Computed values

Q: What does r2SCAN give for Nb₄Co₅Sb₅ [I4̄, tetragonal]?
A: The in-plane (ab) hole effective mass is 4.1 m₀ and the mh* along c is 1.8 m₀.

Q: What does r2SCAN give for Mg₈Pt₂Zn [Immm, orthorhombic]?
A: The ε″ (interband, 3 eV) is 9.0 and the ε″ (interband, 5 eV) is 2.6.

Q: What does r2SCAN give for BaAgInGe2 [I-4m2]?
A: The plasma frequency ωp is 2.89 eV, the √⟨v_F²⟩ is 6.14 ×10⁵ m/s, the ρλ is 39.2 ×10⁻¹⁶ Ω m², the minimum plasma frequency is 2.86 eV, the maximum plasma energy ħω_p is 2.93 eV and the resistivity scaling figure of merit ρλ for the best axis is 36.4 ×10⁻¹⁶ Ω m².

Task: estimate the r2SCAN result for Sr2Pd4AuSb3 [P-4m2].
Answer: ε″ (interband, 0.5 eV) 43, ε″ (interband, 0.75 eV) 26, ε″ (interband, 1 eV) 24, ε″ (interband, 1.25 eV) 15, ε″ (interband, 1.5 eV) 13 and ε″ (interband, 2 eV) 12

Q: What does r2SCAN+rVV10 give for C₇H₇CuINO [P2₁2₁2₁, orthorhombic]?
A: The dE_g/dP is -183 meV/GPa, the calculated change in band gap per unit volumetric strain is 2.24 eV, the calculated V(∂Eg^dir/∂V) is 2.24 eV and the inverse volume compressibility is 12.3 GPa.

Q: What does r2SCAN give for Ag3SbSe3 [P21/c]?
A: The electron effective mass along [010] is 0.37 m₀, the electron effective mass perpendicular to the bc plane is 0.47 m₀ and the me* along c is 1.0 m₀.

Task: estimate the r2SCAN+U result for K₃Ni₂O₄ [P2₁/m, monoclinic].
Answer: dE_g/dP -27.8 meV/GPa, calculated change in band gap per unit volumetric strain 1.32 eV, calculated V(∂Eg^dir/∂V) 1.26 eV, volume dependence of the magnetic moment, ∂ln m/∂ln V 0.77 and inverse volume compressibility 47.6 GPa

Task: estimate the r2SCAN result for YbPdIn₄ [Cmcm, orthorhombic].
Answer: worst-axis resistivity scaling figure of merit ρ0 × λ 23.2 ×10⁻¹⁶ Ω m²

Task: estimate the r2SCAN result for Na₂HoSbS₄ [P2/m, monoclinic] (remark: 4f levels left out).
Answer: energy above hull (E_hull) 29 meV per atom, calculated density 4.24 g/cm3 and formation energy per atom including spin-orbit coupling -1.445 eV/atom

Q: What does r2SCAN give for ZnIn₅Ga₄ [C2/m, monoclinic]?
A: The Zn 3d orbital occupancy per atom is 10, the band center ε_3d − EF of occupied Zn states is -7.78 eV, the In 5s orbital occupancy per atom is 1.3, the band center ε_5s − EF of occupied In states is -4.52 eV, the In 5p orbital occupancy per atom is 1.7 and the band center ε_5p − EF of occupied In states is -3.76 eV.

Q: What does r2SCAN shifted to the HSE06 gap give for K₃InC₁₂O₁₂F₁₈ [P3̄, trigonal]?
A: The RI (long-wavelength limit) is 1.44, the clamped-ion dielectric permittivity ε(∞) is 2.08, the refractive index at 589 nm is 1.45, the long-wavelength Δn is 0.027, the Δn at 589 nm is 0.028 and the νd is 69.

Task: estimate the r2SCAN result for ruthenium-99 Mössbauer spectra of RuRh₅ [P4/mmm, tetragonal].
Answer: Ru Mössbauer shift δ (w.r.t. Ru metal) -0.02 mm/s, quadrupole coupling eQV_zz at the Ru site -0.07 mm/s, electric field gradient (EFG) Vzz at ruthenium nuclei -0.94 ×10²¹ V/m² and (Vxx − Vyy)/Vzz at the Ru site 0.00

Q: What does r2SCAN give for YbMgAu [Pnma, orthorhombic]?
A: The R(450 nm) is 67 %, the R(550 nm) is 69 %, the R(633 nm) is 66 % and the R(650 nm) is 68 %.

Task: estimate the r2SCAN+rVV10 result for Na₃Sc₂UTe₆ [C2/m, monoclinic].
Answer: average volume of sodium atoms by Bader partitioning 10.0 Å³, average volume of scandium atoms by Bader partitioning 12.1 Å³, average volume of uranium atoms by Bader partitioning 23.7 Å³ and average volume of tellurium atoms by Bader partitioning 46.9 Å³

Task: estimate the r2SCAN shifted to the HSE06 gap result for Rb5InPb8 [R-3m].
Answer: calculated absorption edge offset above Eg 0.06 eV, photon energy hν at the 10 per micron onset of direct absorption 0.63 eV, 589 nm absorption coefficient due to k-conserving transitions 55 per μm and theoretical maximum power conversion efficiency of a 0.5 μm thick solar cell from direct absorption 8.5 %

Q: What does r2SCAN+rVV10 give for AuPaBr₆ [P1̄, triclinic]?
A: The electric field gradient (EFG) Vzz at protactinium nuclei is 27.4 ×10²¹ V/m² and the (Vxx − Vyy)/Vzz at the Pa site is 0.28.

Task: estimate the r2SCAN+rVV10 result for KAc2Cl7 [R-3m].
Answer: in-plane (ab) hole effective mass 8.2 m₀ and mh* along c 14 m₀

Q: What does HSE06 give for BaPd2Se4 [P21/m]?
A: The calculated E_gap is 1.1 eV.

Task: estimate the r2SCAN shifted to the HSE06 gap + spin-orbit coupling result for PbAl₄O₇ [Pmn2₁, orthorhombic].
Answer: refractive index n along [100] at λ = 589 nm 1.77, refractive index at 589 nm for light polarized along b 1.78 and index of refraction along c at a wavelength of 589 nm 1.76

Task: estimate the HSE06 result for Y₆IrI₁₀ [P1̄, triclinic].
Answer: calculated minimum direct energy gap 0.59 eV and calculated fundamental gap including spin–orbit effects 0.51 eV

Q: What does r2SCAN give for Ag4AuZn5 [P4/mmm]?
A: The atomic volume is 16 Å3/atom.

Task: estimate the r2SCAN result for MoNiIr [Imm2, orthorhombic].
Answer: Mo-4d N(EF) per eV per Mo atom 0.70, Ni-3d N(EF) per eV per Ni atom 0.73 and Ir-5d N(EF) per eV per Ir atom 0.45

Task: estimate the r2SCAN result for SrZn2Al6 [P4/mmm].
Answer: incompressibility 71 GPa

Task: estimate the r2SCAN+rVV10 result for Hg₃TeSe₂ [Cc, monoclinic].
Answer: incompressibility 49 GPa